{"compound": "W2S3Te", "space_group": "Cm", "system": "sheet, 3 layers", "method": "DFT-LDA", "remark": "doubtful", "ionization energy [eV]": 5.94}
{"compound": "beta-tungsten(110) slab", "system": "4.4 Å thick film", "method": "HSE03", "theoretical VBM–CBM gap [eV]": 0.00, "measured": "bulk W (β, Pm-3n): band gap 0 eV (a metal, no gap)"}
{"compound": "Pt2Ni3Al5(110) slab", "space_group": "#10", "system": "5.4 Å thick film", "method": "PET-OMAD-S (machine-learned potential)", "surface energy per unit area [J m-2]": 1.87}
{"compound": "Rh3Ni", "space_group": "#221", "system": "Pt substitutional on Ni, 1-in-8 replacement", "method": "HSE", "remark": "doubtful", "total spin moment ms of the cell [Bohr magnetons]": 26.19}
{"compound": "ordered Ta0.75Nb0.25Zn3", "space_group": "#187", "method": "r²SCAN", "V/N [Å³ per atom]": 15.5}
{"compound": "Fe3Co2Pt4Ni(110) slab", "space_group": "#25", "system": "4.3 Å thick film", "method": "HSE", "remark": "doubtful: it includes the strain energy of another functional's geometry", "surface energy per unit area [J m-2]": 1.72}
{"compound": "Zr2In3", "space_group": "#83", "method": "HSE", "theoretical VBM–CBM gap [eV]": 0.00}
{"compound": "HfTi3N", "space_group": "Pmn21", "system": "neutral Hf interstitial, 30-atom cell", "method": "r2SCAN+SOC", "density of states within about 0.4 eV of the Fermi energy [states/eV per atom]": 0.719}
{"compound": "Sr2IrCu3Ga4", "space_group": "P-4m2", "system": "neutral Cu vacancy (4-fold site), 30-atom cell", "method": "HSE", "density of states within about 0.4 eV of the Fermi energy [states/eV per atom]": 0.404}
{"compound": "Cu2GeSeTe2(100) slab", "space_group": "#44", "system": "4.2 Å thick film", "method": "HSE", "theoretical VBM–CBM gap [eV]": 1.51}
{"compound": "Y2CoZn", "space_group": "#225", "system": "neutral Y vacancy, supercell size: 32 atoms", "method": "r²SCAN", "density of states within about 0.4 eV of the Fermi energy [states/eV per atom]": 0.737}
{"compound": "TaCu2Al", "space_group": "#123", "system": "neutral antisite Al on the Cu sublattice, supercell size: 32 atoms", "method": "r²SCAN", "average nearest-neighbor outward relaxation at the defect site [Å]": 0.019, "maximum displacement of a host atom from its unrelaxed position [Å]": 0.088}
{"compound": "RbKZn2P2(11-20) slab", "space_group": "#164", "system": "10.1 Å thick film", "method": "HSE", "ionization energy [eV]": 4.10}
{"compound": "Hf2GaN", "space_group": "#166", "method": "GGA-PBEsol", "formation energy [eV atom⁻¹]": -1.18}
{"compound": "Mg5CdY8Ag2", "space_group": "I4/mmm", "method": "GGA-PBEsol", "formation energy [eV atom⁻¹]": -0.19}
{"compound": "rock-salt strontium oxide", "system": "Ta substitutional on Sr, 1-in-16 replacement", "method": "DFT-LDA", "remark": "doubtful: it includes the strain energy of another functional's geometry", "substitution energy E_sub [eV]": 3.85}
{"compound": "NbV2S6", "space_group": "#8", "method": "rVV10", "compression modulus [GPa]": 50}
{"compound": "SnPb6GeSe8", "space_group": "#8", "method": "r2SCAN-L", "theoretical VBM–CBM gap [eV]": 0.33}
{"compound": "HfSTe", "system": "freestanding sheet", "method": "rev-vdW-DF2", "ionization energy [eV]": 5.05}
{"compound": "TiWN(110) slab", "space_group": "#109", "system": "4.5 Å thick film", "method": "r²SCAN", "surface energy per unit area [J m-2]": 3.05}
{"compound": "Si2Se", "space_group": "#63", "system": "freestanding sheet, 1 layer thick", "method": "rVV10", "conduction band minimum below the vacuum level [eV]": 4.66}
{"compound": "BaSr2SnN", "space_group": "#10", "system": "Eu substitutional on Ba, 1-in-6 replacement", "method": "SevenNet-0 (machine-learned potential)", "substitution energy E_sub [eV]": -0.51}
{"compound": "MgPtAl", "space_group": "#62", "system": "neutral Mg vacancy, supercell size: 24 atoms", "method": "MN12-L", "density of states within about 0.4 eV of the Fermi energy [states/eV per atom]": 0.359}
{"compound": "Hf2TaC2N(11-20) slab", "space_group": "#156", "system": "9.6 Å thick film", "method": "GGA-PBEsol", "work function φ [eV]": 3.53}
{"compound": "Ru4Co", "space_group": "#166", "method": "GGA-PBEsol", "C13 [GPa]": 137.8, "C33 [GPa]": 623.4, "C44 [GPa]": 159.0, "largest single-site spin moment (m_max) [Bohr magnetons]": 1.222, "ν_VRH": 0.250, "isotropic aggregate VP [km/s]": 6.766}
{"compound": "iridium", "system": "(0001)-oriented film, ~13 Å thick, outermost Ir replaced by Pd", "method": "HSE", "theoretical VBM–CBM gap [eV]": 0.00}
{"compound": "Pt2NiCuAl6", "space_group": "P3m1", "system": "(11-20) surface, 8.3 Å film", "method": "r²SCAN", "work function φ [eV]": 4.83}
{"compound": "CdAlSbSe(11-20) slab", "space_group": "#160", "system": "6.5 Å thick film", "method": "HSE", "theoretical smallest direct gap [eV]": 1.627}
{"compound": "Sn3O4", "space_group": "Pbam", "system": "(100) surface, 18.2 Å film", "method": "GGA-PBEsol", "mean NN distance [Å]": 2.109, "slab thickness d between the centres of the outermost atoms [Å]": 16.60, "closest atom–atom distance [Å]": 2.044}
{"compound": "HgZn2S2Te", "space_group": "#156", "system": "P substitutional on Te (next to 4 Zn), 1-in-8 replacement", "method": "mBEEF", "remark": "doubtful: it includes the strain energy of another functional's geometry", "substitution energy E_sub [eV]": 0.68}
{"compound": "SrCu4Sn", "space_group": "#216", "system": "Mn substitutional on Cu, 1-in-16 replacement", "method": "GGA-PBEsol", "remark": "doubtful: the moment doesn't fit the electron count, so bands are partly filled on this k-mesh", "total spin moment ms of the cell [Bohr magnetons]": 4.223, "largest single-site spin moment (m_max) [Bohr magnetons]": 3.491}
{"compound": "Ru4Ni(010) slab", "space_group": "#71", "system": "7.4 Å thick film", "method": "DFT-LDA", "work function φ [eV]": 4.97}